Calculated properties

crystalline Ta3MoN4 on amorphous HfO2 with 7 O/nm² between them
functional: r²SCAN
remark: a learned potential made the glass
Φm,vac (separated metal slab): 6.821 eV

cubic LaNi2(111)/rhombohedral InF3(0001) stack
functional: r2SCAN+rVV10
shortest nearest-neighbour distance across the interface: 2.32 Å
interface dipole barrier: -2.24 eV

I-42d CuInS2(110) on P-4m2 Si3Ge(112) [diamond structure (110)]
functional: HSE
remark: not checked against measurements
VBM of CuInS2 relative to Si3Ge: -0.72 eV
CBM of CuInS2 relative to Si3Ge: -0.37 eV

V3Sn on a Si(001) substrate
functional: r2SCAN with HSE06 band edges
remark: this method failed its lab check
electron Schottky barrier: 0.45 eV
hole Schottky barrier: 0.67 eV

InP/AlAs on In0.5Al0.5P(001)
functional: HSE06 with spin–orbit coupling
CBM of AlAs relative to InP: 0.314 eV
VBM of InP relative to AlAs: 0.241 eV
calculated band gap Eg of InP: 1.425 eV
calculated band gap Eg of AlAs: 1.979 eV

Hf5Sn3 on a 6H-SiC(0001) substrate
functional: r²SCAN
energy per unit interface area: 1.66 J/m²

cubic GaP(111)B/cubic AlAs(111)A stack, fit 3
functional: HSE
remark: not checked against measurements
VBM of GaP relative to AlAs: -0.03 eV
CBM of GaP relative to AlAs: 0.21 eV

MoSi2 on Si(110), with segregated Pd
functional: r2SCAN with HSE06 band edges
remark: this method failed its lab check
electron Schottky barrier: 0.70 eV
hole Schottky barrier: 0.42 eV

Cmce Ga(100) on Fm-3m Xe(111)
functional: r2SCAN+rVV10
remark: this method failed a lab check: work of separation
work of separation per unit area: 0.20 J/m²

junction between NaNb0.5Sb0.5O3 and LaGaO3, coherently strained to (001)-oriented LaGaO3
functional: a dielectric-dependent hybrid with spin–orbit coupling
remark: this method failed a lab check: barrier for electrons
CBM of LaGaO3 relative to NaNb0.5Sb0.5O3: 1.426 eV

orthorhombic GeAsSe(001)/cubic In2O3(100) stack
functional: r2SCAN+rVV10 with HSE06 band edges
VBM of GeAsSe relative to In2O3: 0.96 eV
CBM of GeAsSe relative to In2O3: 0.64 eV

cubic GaN(110)/orthorhombic BaZnF4(110) stack
functional: r2SCAN+rVV10 with HSE06 band edges
VBM of GaN relative to BaZnF4: 2.12 eV
CBM of GaN relative to BaZnF4: -2.04 eV

junction between AgSbO3 and KNbO3, coherently strained to (001)-oriented SrTiO3
functional: a dielectric-dependent hybrid with spin–orbit coupling
VBM of AgSbO3 relative to KNbO3: 0.630 eV
calculated band gap Eg of AgSbO3: 0.999 eV
calculated band gap Eg of KNbO3: 2.983 eV

P-6m2 ZrTe(10-10) on Pm-3m ScF3(110)
functional: r2SCAN+rVV10
remark: this method failed a lab check: work of separation
work of separation per unit area: 0.52 J/m²

O_i at the CoSi2(111)/Si(111) interface, type A, 2D concentration of 1.95×10¹⁴ atoms per cm²
functional: HSE
remark: the contact is strongly strained; a lone dopant may differ; an idealized interface; the same calculation in r2SCAN failed its lab check
energy of an interstitial in bulk Si relative to the main interface site: 0.37 eV
E_rel of the interface interstitial vs. the main interface site: 0.00 eV
ΔE (interstitial in CoSi2 interior minus main interface site): 1.53 eV

Sc(0001) on LaScO3(010) (orthorhombic perovskite structure)
functional: r2SCAN+rVV10
film–substrate separation: 1.19 Å